CaZn2 (No. 194); r2SCAN; Ca RMS displacement per axis at 298 K 0.100 Å; Zn RMS displacement per axis at 298 K 0.108 Å
V8N (No. 136), calculated at 300 K; r2SCAN; median heat-carrier MFP 57 nm; median speed of heat-carrying phonons 3.0 km/s; median relaxation time of heat-carrying phonons 22 ps